Computed values

- MgPt₃O₆ [Cmmm, orthorhombic], Sc on the Mg site, 1/4 substitution: DFT-LDA (remark: doubtful: the moment doesn't fit the electron count, so bands are partly filled on this k-mesh) total magnetic moment per cell 0.766 Bohr magnetons, maximum local spin moment 0.049 Bohr magnetons
- (100) tetragonal CsAgCl₂ surface, film thickness 9.9 Å: MGGAC conduction band minimum below the vacuum level 2.36 eV